DFT results

Crystal	Case	Method	Remark	Lower limit for the imaginary reaction-coordinate frequency of the activated complex [cm^-1]
amorphous SiO₂ with an areal fluorine density of 4.1 atoms/nm²	etch step (*O)SiF3 + CHF3(g) → *OCHF2 + SiF4(g) (CHF3 breaking the last Si-O back bond; once the site has reacted with 1 HF), reacting Si initially has nearest neighbors F at 1.56, 1.57 and 1.57 Å and O at 1.61 Å and loses its bond to the one at 1.61 Å, 1.45 nm² cell	r2SCAN+rVV10	one patch of a glass that a learned potential made; one site of one small amorphous model; the surface is metastable, as it has a lower form; so low a frequency is only rough	123